Simulation summary

Formula, System, Theory, Remark, Adsorption energy ΔE_ads of the unreacted species (more negative = more strongly bound) [eV], Energy change on forming the product from the separated reactants [eV]
H-terminated Si(100)-(2×1) (one H per dimer atom), "etch step (*O)(*Si)(*SiH)SiH + HCl(g) → (*O)(*SiH)SiHCl + *SiH (HCl breaking the Si-Si back bond; O inserted in one of its back bonds), in-plane cell area of 1.18 nm²", r2SCAN+rVV10, not checked against measurements, -0.17, -0.93